Tl3MoCl5 [Cmcm, orthorhombic] by r2SCAN+U+rVV10 -> density 5.85 g/cc, energy relative to competing phases 101 meV per atom
Ge4As2Te7 [R3m] by r2SCAN+D4 -> density 6.21 g/cc, DOS(E_F) 0.01 per eV per atom; vs measured: Ge4As2Te7 (trigonal, R-3m): density = 6.3 g/cm³ (X-ray density)